First-principles data

Compound  Symmetry  Case  Method  Remark  Result
Sc2Co3Al  R-3m, No. 166  silicon atom occupying an aluminum lattice site, 1 in 4  DFT (PBEsol)  -  N(E) within ~0.4 eV of EF 1.188 states/eV per atom
Fe4MnSi7  C2/m, No. 12  far pair  rVV10  -  N(E) within ~0.4 eV of EF 0.456 states/eV per atom; spin polarisation in the vicinity of the Fermi level 4.57 %; M_tot per cell 7.238 μ_B; largest on-site spin moment 2.966 μ_B
TiNbV4  F-43m, No. 216  zirconium atom occupying a niobium lattice site, 1 in 4  BLYP  -  N(E) within ~0.4 eV of EF 1.643 states/eV per atom
Ti3Fe2Cu  P4/mmm  -  DFT (PBEsol)  -  N(E) within ~0.4 eV of EF 0.777 states/eV per atom
Ru9Ir7  P3m1  Ag substituting for Ru (site 1 of 9), 3.7% Ag  DFT (r2SCAN)  -  N(E) within ~0.4 eV of EF 0.917 states/eV per atom
Mg3Au4Sn  Im-3m, No. 229  -  DFT (PBEsol)  -  N(E) within ~0.4 eV of EF 0.286 states/eV per atom
Pd2AgCu5  I4/mmm  -  AM05  -  N(E) within ~0.4 eV of EF 0.336 states/eV per atom
NbSn2S5Se  P1  -  rev-vdW-DF2  -  N(E) within ~0.4 eV of EF 0.262 states/eV per atom
NbPt3  I4/mmm  -  AM05  -  N(E) within ~0.4 eV of EF 0.546 states/eV per atom
In3Ga2PSb4  R3m, No. 160  -  r2SCAN+SOC  -  N(E) within ~0.4 eV of EF 0.072 states/eV per atom
Pd3PtNi6  Pm, No. 6  -  DFT (r2SCAN)  -  N(E) within ~0.4 eV of EF 0.898 states/eV per atom; spin polarisation in the vicinity of the Fermi level -64.21 %; largest on-site spin moment 1.011 μ_B; energy relative to the composition-weighted average of Pt2Ni3 and Pd2Ni3 in their Pm forms 8.311 meV atom⁻¹
La3Rh2Pt7  C2/m, No. 12  neutral vacancy on the rhodium sublattice, 36-atom cell  hybrid DFT (HSE06)  -  N(E) within ~0.4 eV of EF 0.538 states/eV per atom
Ag4GeSb3Te8  R-3m, No. 166  -  HSE12s  -  N(E) within ~0.4 eV of EF 0.234 states/eV per atom
Mg2Mo4Ni5Rh  I4/mmm, No. 139  -  DFT (PBEsol)  -  N(E) within ~0.4 eV of EF 0.753 states/eV per atom; energy relative to the composition-weighted average of MgMo2Rh3 and MgMo2Ni3 in their P4/mmm forms 7.955 meV atom⁻¹
V14PdIr  Pm-3m, No. 221  -  hybrid DFT (HSE06)  doubtful: the average over energy may be far from the value at the Fermi level itself, and can even change the other way  N(E) within ~0.4 eV of EF 0.855 states/eV per atom
Y2Pt4ZnGa3  C222, No. 21  germanium atom occupying a gallium lattice site (8-fold site), 1 in 9  DFT (PBEsol)  -  N(E) within ~0.4 eV of EF 0.488 states/eV per atom